Simulation summary

gaseous Cu(nacnac)(PEt3), nacnac: N,N'-dimethyl-2,4-pentanediiminato | PBE0-D3(BJ) | shortest centre–ligand Cu–N bond length: 1.934 Å | longest center-to-ligand Cu-N distance: 1.940 Å | R(Cu-P), central atom-ligand: 2.140 Å | IAO charge on the central Cu: 0.62 e | Bader partial charge on the Cu centre: 0.47 e
gaseous Cu(nacnac)(thf), nacnac: N,N'-dimethyl-2,4-pentanediiminato, thf: tetrahydrofuran | PBE0-D3(BJ) | shortest centre–ligand Cu–N bond length: 1.884 Å | longest center-to-ligand Cu-N distance: 1.910 Å | R(Cu-O), central atom-ligand: 2.113 Å | IAO charge on the central Cu: 0.66 e | Bader partial charge on the Cu centre: 0.61 e